DFT results

Q: What does PBEsol give for the (100) surface plane of Cl2N2O4PdRb2 in Cmce (7.6 Å slab)?
A: The ionization energy is 5.15 eV.

Q: What does optB88-vdW give for CdCu3Ti8 in C2/m (remark: doubtful: it includes the strain energy of another functional's geometry)?
A: The energy of mixing from Ti2Cu and Ti2Cd in the I4/mmm structure is 40.99 meV/atom.

Q: What does HSE06 give for the (010) surface plane of Ir5Mn in Cmmm (17.0 Å slab) (remark: doubtful)?
A: The work function is 5.37 eV.

Q: What does r2SCAN give for Au2In4TiZr in Cmmm?
A: The density of states within about 0.4 eV of the Fermi level is 0.465 states/eV per atom and the energy of mixing from TiAuIn2 and ZrAuIn2 in the P4/mmm structure is 5.224 meV/atom.

Q: What does r2SCAN give for AgGa2NaS4 in I-4?
A: The lattice constant a is 5.983 Å and the lattice constant c is 9.913 Å.

Q: What does PBEsol+DMFT give for a two-dimensional crystal of Fe2Ga2S5 in P-3m1 (2-layer slab) (remark: not the ground state)?
A: The largest lasting moment of a d shell in the paramagnet is 3.767 μB and the largest instantaneous moment of a d shell is 3.804 μB.

Task: estimate the PBEsol result for the (11-20) surface plane of C2TaW in P-6m2 (4.4 Å slab).
Answer: work function 4.37 eV

Q: What does r2SCAN give for CaGa6Pd4 in P-6m2?
A: The volume is 17.0 Å³ per atom.